First-principles data

gaseous Fe(CO)4(PMe3), name: tetracarbonyl(trimethylphosphine)iron by PBE0-D3(BJ)//ωB97X-D3(BJ) (remark: not checked against measurements) => anion VDE (anion is a weakly bound complex of fragments) 3.01 eV
gaseous Pt(MeCp), name: (methylcyclopentadienyl)platinum by CCSD(T)//ωB97X-D3(BJ) (remark: not checked against measurements; includes a large, rough spin-orbit shift) => anion VDE (rearranged anion structure) 1.98 eV
gaseous BCl3(NMe3), name: trichloro(trimethylamine)boron by CCSD(T)//ωB97X-D3(BJ) (remark: not checked against measurements; the ion is at best metastable) => anion VDE (anion is a weakly bound complex of fragments) 1.86 eV
gaseous Co(CO)2(NO)(NCMe), name: (acetonitrile)dicarbonyl(nitrosyl)cobalt by ωB97M-V//ωB97X-D3(BJ) (remark: not checked against measurements; spin-contaminated) => anion VDE (anion is a weakly bound complex of fragments) 2.40 eV
gaseous Co(CF3)(CO)3, name: tricarbonyl(trifluoromethyl)cobalt by ωB97M-V//ωB97X-D3(BJ) (remark: not checked against measurements) => VDE (anion) 2.79 eV